First-principles data

According to r2SCAN+rVV10//rev-vdW-DF2, Ru(PF2)(PF3)* → Ru(PF2)* + PF3* on Ru(0001) (remark: this method puts whole depositions too far uphill) has a ΔE_rxn (species adsorbed separately) of 0.14 eV. At the RPBE//rev-vdW-DF2 level, the reaction cyclo[CCCHCHCH]* → CCHCHCHC* on Mo(110) precovered with 10.7 O per nm² (1.12 nm² cell) (remark: not checked against measurements; the layer rearranges into a higher form than its reference, and a lower one may exist; the layer has a lower arrangement that the search missed) shows a ΔE_rxn (species adsorbed separately) of 0.20 eV.